At the r2SCAN+rVV10 level, MgY$_{3}$Ir$_{2}$ (P4/mmm, #123) shows an electronic DOS in a window of about ±0.2 eV centered on the Fermi energy of 0.541 states/eV per atom.